Computed values

## Be₃Zn₃S₅Se (#156), -2% (0001) biaxial strain
rev-vdW-DF2 results
calculated bandgap energy: 1.80 eV

## B2 NiMn (#221), uniaxial [111] strain of +3%
HISS results
calculated bandgap energy: 0.00 eV
experiment: unstrained NiMn (L1_0, P4/mmm): band gap = 0 eV (a metal, no gap)

## ZnTe, -1% (001) biaxial strain
r2SCAN results
calculated bandgap energy: 1.81 eV
experiment: unstrained ZnTe (sphalerite, F-43m): band gap = 2.25 eV (at Γ)

## CdCN2 (I-42d), +1.5% biaxial strain in the (100) plane
HSE06 results
calculated bandgap energy: 3.74 eV

## RbLi₂BiBr₅Cl (#1)
DD-r2SCANH results
calculated bandgap energy: 5.69 eV

## HfSeTe (#164)
GW (G₀W₀@PBE) results
calculated bandgap energy: 0.00 eV

## MgScCu₂ (#225), -1% (111) biaxial strain
r2SCAN results
calculated bandgap energy: 0.00 eV

## ordered MgS₀.₂₅Te₀.₇₅ (#8), +1% (001) biaxial strain
PBE0 results
calculated bandgap energy: 3.34 eV

## InAl₆Sb₃As₄ (#12), at p = 8 GPa
r2SCAN results
calculated bandgap energy: 0.00 eV

## TaVCrRu (#99)
LDA results
calculated bandgap energy: 0.00 eV

## Y₃RuAl₃Si₂ (#189)
PBEsol results
calculated bandgap energy: 0.00 eV

## ordered NaCl₀.₅Br₀.₅ (#166)
LDA results
calculated bandgap energy: 4.28 eV

## Rb₃AuO (#221), lattice fixed to that of K₃AuO
HSE06 results
calculated bandgap energy: 0.82 eV

## Sr₂Ag₂Al (#71)
HSE12s results
calculated bandgap energy: 0.00 eV

## Sc₂InAlN₄ (#12), uniaxial [100] strain of -0.8%
B1WC results
calculated bandgap energy: 2.72 eV

## WMoPtAl (#216)
r2SCAN results
calculated bandgap energy: 0.00 eV